Computed values

fluorinated monoclinic ZrO₂(1̄11) surface at a F coverage of 18.0 nm⁻², reaction Zr* + 4 F* + CH3SH(g) → Zr vacancy + ZrF3(SCH3)(g) + HF(g) at a top Zr atom (originally bonded to 6 F; already out on the surface, 6.4 Å from its lattice site), for a reconstructed variant of the surface, lateral cell area 1.33 nm² | HSE06-D3(BJ)//r²SCAN+rVV10 (remark: r2SCAN+rVV10 missed its lab check on which materials etch; the surface has many rebuilt forms, and lower ones may exist; the surface is metastable, as it has a lower form) | total reaction energy per atom removed 3.34 eV